DFT results

At the r²SCAN+rVV10 level, wurtzite magnesium telluride shows a phonon thermal conductivity κ_ph in the direction where it is highest, from the Boltzmann equation with r2SCAN at 300 K of 15.24 W/m-K.
In the lab, WP (Pnma) shows a density of 12.4 g/cm³. At the r²SCAN level, tungsten phosphide [#194] shows a D_calc of 12.35 g/cc, an energy above the convex hull of competing phases of 80 meV per atom, a cohesive energy of 6.02 eV atom⁻¹ and a density of states at the Fermi energy of 0.35 per eV per atom.